Calculations on the reaction O-H* + Zr(NMe2)4 → O-Zr(NMe2)3* + HNMe2 (first ligand exchange) on hydroxylated ZrO₂(1̄11) (monoclinic) with 2.3 terminal OH, 2.3 bridging OH and 2.3 H₂O per square nanometre (1.33 nm² surface cell) with r2SCAN+rVV10 (remark: other bonds change too) yield a length of the new Zr-O bond in the product of 2.11 Å.